Computed values

121Sb Mössbauer spectroscopy of NaSb2Te6Tl3 [C2/m] was studied in r2SCAN+rVV10, where its Sb Mössbauer isomer shift with respect to InSb equals -5.65 mm/s, its antimony nuclear quadrupole coupling e²Qq equals -0.65 mm/s, its EFG tensor eigenvalue Vzz for Sb equals 1.48 ×10²¹ V/m² and its EFG asymmetry (Sb) equals 0.87. Mo6NbW [P4/mmm] was studied in r2SCAN, where its Im ε_inter at ħω = 0.5 eV equals 63, its Im ε_inter at ħω = 0.75 eV equals 30, its Im ε_inter at ħω = 1 eV equals 28, its Im ε_inter at ħω = 1.25 eV equals 29, its Im ε_inter at ħω = 1.5 eV equals 34 and its Im ε_inter at ħω = 2 eV equals 27. Within r2SCAN, GaMg4Zn [R-3m] is found to have an absolute value of the nuclear quadrupole coupling constant of gallium of 7.40 MHz and a highest-frequency Ga NQR line of 3.70 MHz. MgMnB2O5 [P-1] was studied in r2SCAN+U, where its EFG tensor eigenvalue Vzz for Mg equals 0.92 ×10²¹ V/m², its EFG asymmetry (Mg) equals 0.14, its absolute value of the nuclear quadrupole coupling constant of magnesium equals 4.43 MHz, its highest-frequency Mg NQR line equals 1.32 MHz, its EFG tensor eigenvalue Vzz for Mn equals 2.46 ×10²¹ V/m² and its EFG asymmetry (Mn) equals 0.16.